## gaseous InClBr, name: bromochloroindium
G0W0@ωB97X-D3(BJ)//ωB97X-D3(BJ) results
remark: not checked against measurements
binding energy of occupied level 1 (counted from the highest, with levels of like energy grouped): 9.0 eV
binding energy of occupied level 2 (counted from the highest, with levels of like energy grouped): 10.9 eV
binding energy of occupied level 3 (counted from the highest, with levels of like energy grouped): 11.6 eV
binding energy of occupied level 4 (counted from the highest, with levels of like energy grouped): 11.8 eV
binding energy of occupied level 5 (counted from the highest, with levels of like energy grouped): 12.4 eV
binding energy of occupied level 6 (counted from the highest, with levels of like energy grouped): 13.9 eV

## gaseous Ir(NH3), name: ammineiridium
G0W0@ωB97X-D3(BJ)//ωB97X-D3(BJ) results
remark: not checked against measurements
binding energy of occupied level 1 (counted from the highest, with levels of like energy grouped): 6.3 eV
binding energy of occupied level 2 (counted from the highest, with levels of like energy grouped): 6.8 eV
binding energy of occupied level 3 (counted from the highest, with levels of like energy grouped): 7.0 eV
binding energy of occupied level 4 (counted from the highest, with levels of like energy grouped): 7.2 eV
binding energy of occupied level 5 (counted from the highest, with levels of like energy grouped): 7.2 eV
binding energy of occupied level 6 (counted from the highest, with levels of like energy grouped): 7.5 eV

## gaseous Ga(C5Me5)Me2, name: dimethyl(pentamethylcyclopentadienyl)gallium
G0W0@ωB97X-D3(BJ)//ωB97X-D3(BJ) results
binding energy of occupied level 1 (counted from the highest, with levels of like energy grouped): 7.5 eV

## gaseous MoS2, name: molybdenum disulfide
G0W0@ωB97X-D3(BJ)//ωB97X-D3(BJ) results
remark: not checked against measurements
binding energy of occupied level 1 (counted from the highest, with levels of like energy grouped): 8.2 eV
binding energy of occupied level 2 (counted from the highest, with levels of like energy grouped): 8.9 eV
binding energy of occupied level 3 (counted from the highest, with levels of like energy grouped): 9.3 eV
binding energy of occupied level 4 (counted from the highest, with levels of like energy grouped): 10.0 eV
binding energy of occupied level 5 (counted from the highest, with levels of like energy grouped): 10.6 eV
binding energy of occupied level 6 (counted from the highest, with levels of like energy grouped): 10.7 eV

## gaseous NSi2H6, name: disilylaminyl radical
G0W0@ωB97X-D3(BJ)//ωB97X-D3(BJ) results
remark: not checked against measurements
binding energy of occupied level 1 (counted from the highest, with levels of like energy grouped): 10.2 eV
binding energy of occupied level 2 (counted from the highest, with levels of like energy grouped): 10.8 eV
binding energy of occupied level 3 (counted from the highest, with levels of like energy grouped): 11.2 eV
binding energy of occupied level 4 (counted from the highest, with levels of like energy grouped): 12.5 eV
binding energy of occupied level 5 (counted from the highest, with levels of like energy grouped): 12.7 eV
binding energy of occupied level 6 (counted from the highest, with levels of like energy grouped): 13.1 eV

## gaseous SbF2Cl, name: chlorodifluoroantimony
G0W0@ωB97X-D3(BJ)//ωB97X-D3(BJ) results
binding energy of occupied level 1 (counted from the highest, with levels of like energy grouped): 11.7 eV

## gaseous Sn(O2CH), name: (formato)tin
G0W0@ωB97X-D3(BJ)//ωB97X-D3(BJ) results
remark: not checked against measurements
binding energy of occupied level 1 (counted from the highest, with levels of like energy grouped): 7.0 eV
binding energy of occupied level 2 (counted from the highest, with levels of like energy grouped): 10.5 eV
binding energy of occupied level 3 (counted from the highest, with levels of like energy grouped): 11.0 eV
binding energy of occupied level 4 (counted from the highest, with levels of like energy grouped): 11.8 eV
binding energy of occupied level 5 (counted from the highest, with levels of like energy grouped): 14.4 eV
binding energy of occupied level 6 (counted from the highest, with levels of like energy grouped): 14.9 eV

## gaseous WCl6, name: tungsten hexachloride
G0W0@ωB97X-D3(BJ)//ωB97X-D3(BJ) results
remark: not checked against measurements
binding energy of occupied level 1 (counted from the highest, with levels of like energy grouped): 11.2 eV
binding energy of occupied level 2 (counted from the highest, with levels of like energy grouped): 11.9 eV
binding energy of occupied level 3 (counted from the highest, with levels of like energy grouped): 13.6 eV
binding energy of occupied level 4 (counted from the highest, with levels of like energy grouped): 14.5 eV
binding energy of occupied level 5 (counted from the highest, with levels of like energy grouped): 15.3 eV
binding energy of occupied level 6 (counted from the highest, with levels of like energy grouped): 15.5 eV

## gaseous GaBr3(PMe3), name: tribromo(trimethylphosphine)gallium
G0W0@ωB97X-D3(BJ)//ωB97X-D3(BJ) results
binding energy of occupied level 1 (counted from the highest, with levels of like energy grouped): 9.7 eV

## gaseous SiH2(OH)2, name: dihydroxysilane
G0W0@ωB97X-D3(BJ)//ωB97X-D3(BJ) results
binding energy of occupied level 1 (counted from the highest, with levels of like energy grouped): 12.0 eV
binding energy of occupied level 2 (counted from the highest, with levels of like energy grouped): 12.4 eV
binding energy of occupied level 3 (counted from the highest, with levels of like energy grouped): 12.7 eV
binding energy of occupied level 4 (counted from the highest, with levels of like energy grouped): 14.4 eV
binding energy of occupied level 5 (counted from the highest, with levels of like energy grouped): 14.5 eV
binding energy of occupied level 6 (counted from the highest, with levels of like energy grouped): 15.4 eV

## gaseous SiMe3(NH2), name: aminotrimethylsilane
G0W0@ωB97X-D3(BJ)//ωB97X-D3(BJ) results
binding energy of occupied level 1 (counted from the highest, with levels of like energy grouped): 9.5 eV
binding energy of occupied level 2 (counted from the highest, with levels of like energy grouped): 10.9 eV
binding energy of occupied level 3 (counted from the highest, with levels of like energy grouped): 11.2 eV
binding energy of occupied level 4 (counted from the highest, with levels of like energy grouped): 12.7 eV
binding energy of occupied level 5 (counted from the highest, with levels of like energy grouped): 13.6 eV
binding energy of occupied level 6 (counted from the highest, with levels of like energy grouped): 13.8 eV

## gaseous Se(SiH3)Cl, name: chloro(silyl)selenium
G0W0@ωB97X-D3(BJ)//ωB97X-D3(BJ) results
binding energy of occupied level 1 (counted from the highest, with levels of like energy grouped): 9.3 eV
binding energy of occupied level 2 (counted from the highest, with levels of like energy grouped): 10.9 eV
binding energy of occupied level 3 (counted from the highest, with levels of like energy grouped): 12.5 eV
binding energy of occupied level 4 (counted from the highest, with levels of like energy grouped): 12.8 eV
binding energy of occupied level 5 (counted from the highest, with levels of like energy grouped): 13.3 eV
binding energy of occupied level 6 (counted from the highest, with levels of like energy grouped): 13.5 eV

## gaseous CFBr, name: bromofluoromethylene
G0W0@ωB97X-D3(BJ)//ωB97X-D3(BJ) results
binding energy of occupied level 1 (counted from the highest, with levels of like energy grouped): 10.6 eV
binding energy of occupied level 2 (counted from the highest, with levels of like energy grouped): 11.9 eV
binding energy of occupied level 3 (counted from the highest, with levels of like energy grouped): 12.0 eV
binding energy of occupied level 4 (counted from the highest, with levels of like energy grouped): 16.5 eV
binding energy of occupied level 5 (counted from the highest, with levels of like energy grouped): 18.5 eV

## gaseous RuMe(CO)2, name: dicarbonyl(methyl)ruthenium
G0W0@ωB97X-D3(BJ)//ωB97X-D3(BJ) results
remark: not checked against measurements
binding energy of occupied level 1 (counted from the highest, with levels of like energy grouped): 8.6 eV
binding energy of occupied level 2 (counted from the highest, with levels of like energy grouped): 8.9 eV
binding energy of occupied level 3 (counted from the highest, with levels of like energy grouped): 9.2 eV
binding energy of occupied level 4 (counted from the highest, with levels of like energy grouped): 9.4 eV
binding energy of occupied level 5 (counted from the highest, with levels of like energy grouped): 9.5 eV
binding energy of occupied level 6 (counted from the highest, with levels of like energy grouped): 9.7 eV

## gaseous SiMe3(CF3), name: trimethyl(trifluoromethyl)silane
G0W0@ωB97X-D3(BJ)//ωB97X-D3(BJ) results
binding energy of occupied level 1 (counted from the highest, with levels of like energy grouped): 11.6 eV
binding energy of occupied level 2 (counted from the highest, with levels of like energy grouped): 11.6 eV
binding energy of occupied level 3 (counted from the highest, with levels of like energy grouped): 14.1 eV
binding energy of occupied level 4 (counted from the highest, with levels of like energy grouped): 14.4 eV
binding energy of occupied level 5 (counted from the highest, with levels of like energy grouped): 14.7 eV
binding energy of occupied level 6 (counted from the highest, with levels of like energy grouped): 14.8 eV

## gaseous Hf(OMe)4(PMe3), name: tetramethoxo(trimethylphosphine)hafnium
G0W0@ωB97X-D3(BJ)//ωB97X-D3(BJ) results
remark: not checked against measurements
binding energy of occupied level 1 (counted from the highest, with levels of like energy grouped): 8.9 eV
binding energy of occupied level 2 (counted from the highest, with levels of like energy grouped): 9.5 eV
binding energy of occupied level 3 (counted from the highest, with levels of like energy grouped): 10.0 eV
binding energy of occupied level 4 (counted from the highest, with levels of like energy grouped): 10.5 eV
binding energy of occupied level 5 (counted from the highest, with levels of like energy grouped): 10.6 eV
binding energy of occupied level 6 (counted from the highest, with levels of like energy grouped): 12.1 eV

## gaseous GaCl2(OMe), name: dichloro(methoxo)gallium
G0W0@ωB97X-D3(BJ)//ωB97X-D3(BJ) results
binding energy of occupied level 1 (counted from the highest, with levels of like energy grouped): 11.2 eV

## gaseous ZrBr, name: zirconium monobromide
G0W0@ωB97X-D3(BJ)//ωB97X-D3(BJ) results
remark: not checked against measurements; a ground state's spin is unsure
binding energy of occupied level 1 (counted from the highest, with levels of like energy grouped): 6.9 eV
binding energy of occupied level 2 (counted from the highest, with levels of like energy grouped): 7.0 eV
binding energy of occupied level 3 (counted from the highest, with levels of like energy grouped): 10.4 eV
binding energy of occupied level 4 (counted from the highest, with levels of like energy grouped): 11.1 eV
binding energy of occupied level 5 (counted from the highest, with levels of like energy grouped): 22.8 eV
binding energy of occupied level 6 (counted from the highest, with levels of like energy grouped): 35.6 eV

## gaseous AlMe(O2CH), name: (formato)(methyl)aluminium
G0W0@ωB97X-D3(BJ)//ωB97X-D3(BJ) results
remark: not checked against measurements
binding energy of occupied level 1 (counted from the highest, with levels of like energy grouped): 7.6 eV
binding energy of occupied level 2 (counted from the highest, with levels of like energy grouped): 10.9 eV
binding energy of occupied level 3 (counted from the highest, with levels of like energy grouped): 11.4 eV
binding energy of occupied level 4 (counted from the highest, with levels of like energy grouped): 12.5 eV
binding energy of occupied level 5 (counted from the highest, with levels of like energy grouped): 13.9 eV
binding energy of occupied level 6 (counted from the highest, with levels of like energy grouped): 14.3 eV

## gaseous SiF3(OMe), name: trifluoro(methoxy)silane
G0W0@ωB97X-D3(BJ)//ωB97X-D3(BJ) results
binding energy of occupied level 1 (counted from the highest, with levels of like energy grouped): 12.5 eV
binding energy of occupied level 2 (counted from the highest, with levels of like energy grouped): 13.0 eV
binding energy of occupied level 3 (counted from the highest, with levels of like energy grouped): 15.8 eV
binding energy of occupied level 4 (counted from the highest, with levels of like energy grouped): 16.0 eV
binding energy of occupied level 5 (counted from the highest, with levels of like energy grouped): 16.8 eV
binding energy of occupied level 6 (counted from the highest, with levels of like energy grouped): 16.9 eV

## gaseous MoCp(allyl)(CO), name: (allyl)(carbonyl)(cyclopentadienyl)molybdenum
G0W0@ωB97X-D3(BJ)//ωB97X-D3(BJ) results
remark: not checked against measurements; a ground state's spin is unsure
binding energy of occupied level 1 (counted from the highest, with levels of like energy grouped): 6.9 eV
binding energy of occupied level 2 (counted from the highest, with levels of like energy grouped): 7.2 eV
binding energy of occupied level 3 (counted from the highest, with levels of like energy grouped): 8.7 eV
binding energy of occupied level 4 (counted from the highest, with levels of like energy grouped): 9.6 eV
binding energy of occupied level 5 (counted from the highest, with levels of like energy grouped): 10.4 eV
binding energy of occupied level 6 (counted from the highest, with levels of like energy grouped): 12.6 eV

## gaseous TeEt2, name: diethyltellurium
G0W0@ωB97X-D3(BJ)//ωB97X-D3(BJ) results
binding energy of occupied level 1 (counted from the highest, with levels of like energy grouped): 7.6 eV

## gaseous LaCp2Br, name: bromobis(cyclopentadienyl)lanthanum
G0W0@ωB97X-D3(BJ)//ωB97X-D3(BJ) results
remark: not checked against measurements
binding energy of occupied level 1 (counted from the highest, with levels of like energy grouped): 8.5 eV
binding energy of occupied level 2 (counted from the highest, with levels of like energy grouped): 8.7 eV
binding energy of occupied level 3 (counted from the highest, with levels of like energy grouped): 8.9 eV
binding energy of occupied level 4 (counted from the highest, with levels of like energy grouped): 9.2 eV
binding energy of occupied level 5 (counted from the highest, with levels of like energy grouped): 9.7 eV
binding energy of occupied level 6 (counted from the highest, with levels of like energy grouped): 10.1 eV

## gaseous GaBr3(SMe2), name: tribromo(dimethyl sulfide)gallium
G0W0@ωB97X-D3(BJ)//ωB97X-D3(BJ) results
binding energy of occupied level 1 (counted from the highest, with levels of like energy grouped): 10.1 eV

## gaseous GaMe2(CF3), name: dimethyl(trifluoromethyl)gallium
G0W0@ωB97X-D3(BJ)//ωB97X-D3(BJ) results
binding energy of occupied level 1 (counted from the highest, with levels of like energy grouped): 10.7 eV

## gaseous AlMe2(O2CH), name: (formato)dimethylaluminium
G0W0@ωB97X-D3(BJ)//ωB97X-D3(BJ) results
binding energy of occupied level 1 (counted from the highest, with levels of like energy grouped): 10.2 eV

## gaseous SnH(OH)3, name: hydridotrihydroxotin
G0W0@ωB97X-D3(BJ)//ωB97X-D3(BJ) results
binding energy of occupied level 1 (counted from the highest, with levels of like energy grouped): 11.6 eV

## gaseous Sn(tBu)(NMe2), name: (tert-butyl)(dimethylamido)tin
G0W0@ωB97X-D3(BJ)//ωB97X-D3(BJ) results
binding energy of occupied level 1 (counted from the highest, with levels of like energy grouped): 7.7 eV

## gaseous Rh(NH2)3, name: triamidorhodium
G0W0@ωB97X-D3(BJ)//ωB97X-D3(BJ) results
remark: not checked against measurements
binding energy of occupied level 1 (counted from the highest, with levels of like energy grouped): 7.7 eV
binding energy of occupied level 2 (counted from the highest, with levels of like energy grouped): 8.7 eV
binding energy of occupied level 3 (counted from the highest, with levels of like energy grouped): 8.8 eV
binding energy of occupied level 4 (counted from the highest, with levels of like energy grouped): 10.2 eV
binding energy of occupied level 5 (counted from the highest, with levels of like energy grouped): 14.1 eV
binding energy of occupied level 6 (counted from the highest, with levels of like energy grouped): 14.1 eV

## gaseous VMe3, name: trimethylvanadium
G0W0@ωB97X-D3(BJ)//ωB97X-D3(BJ) results
remark: not checked against measurements
binding energy of occupied level 1 (counted from the highest, with levels of like energy grouped): 8.6 eV
binding energy of occupied level 2 (counted from the highest, with levels of like energy grouped): 9.4 eV
binding energy of occupied level 3 (counted from the highest, with levels of like energy grouped): 9.6 eV
binding energy of occupied level 4 (counted from the highest, with levels of like energy grouped): 10.4 eV
binding energy of occupied level 5 (counted from the highest, with levels of like energy grouped): 10.4 eV
binding energy of occupied level 6 (counted from the highest, with levels of like energy grouped): 13.4 eV

## gaseous POBr2, name: dibromooxophosphorus
G0W0@ωB97X-D3(BJ)//ωB97X-D3(BJ) results
remark: not checked against measurements
binding energy of occupied level 1 (counted from the highest, with levels of like energy grouped): 9.9 eV
binding energy of occupied level 2 (counted from the highest, with levels of like energy grouped): 11.2 eV
binding energy of occupied level 3 (counted from the highest, with levels of like energy grouped): 11.6 eV
binding energy of occupied level 4 (counted from the highest, with levels of like energy grouped): 11.7 eV
binding energy of occupied level 5 (counted from the highest, with levels of like energy grouped): 12.0 eV
binding energy of occupied level 6 (counted from the highest, with levels of like energy grouped): 12.0 eV

## gaseous ICl3, name: iodine trichloride
G0W0@ωB97X-D3(BJ)//ωB97X-D3(BJ) results
binding energy of occupied level 1 (counted from the highest, with levels of like energy grouped): 10.4 eV
binding energy of occupied level 2 (counted from the highest, with levels of like energy grouped): 11.0 eV
binding energy of occupied level 3 (counted from the highest, with levels of like energy grouped): 11.4 eV
binding energy of occupied level 4 (counted from the highest, with levels of like energy grouped): 11.7 eV
binding energy of occupied level 5 (counted from the highest, with levels of like energy grouped): 12.4 eV
binding energy of occupied level 6 (counted from the highest, with levels of like energy grouped): 13.3 eV